DFT results

Calculations on P-4m2 Si3Ge with 7.5×10²⁰ Te atoms/cm³ occupying 6.25% of the Ge positions (ordered alloy, periodic array of neutral dopants, at the undoped r2SCAN lattice, no spin-orbit coupling) with r²SCAN (remark: the same calculation in HSE06 missed its lab check) yield a m*_opt ∥ c (undoped host, rigid bands, same n) of 0.491 m0 and a m*_opt ⊥ c (undoped host, rigid bands, same n) of 0.447 m0.
Calculations on a Zn atom (bonded to 5 O; to 4 O without the defect; 2.32 Å from the defect) at interstitial H (charge +1; as a hydroxyl; nearest metals Zn at 2.3 Å, Ga at 2.5 Å, In at 2.7 Å, Zn at 2.8 Å and Ga at 3.0 Å) in a-InGaZnO (In:Ga:Zn = 1:2:1) with r²SCAN (remark: not checked against measurements; a learned potential made the glass; includes a lasting rearrangement of the glass; without the cell's charged background, about 0.2 eV higher per unit of positive charge; with the core hole its sign may differ) yield an initial-state Zn 1s core-level binding energy shift relative to the Zn average in the defect-free film of -0.15 eV and an initial-state Zn 1s core-level shift (CLS) from the same atom's binding energy in the pristine structure of -0.25 eV.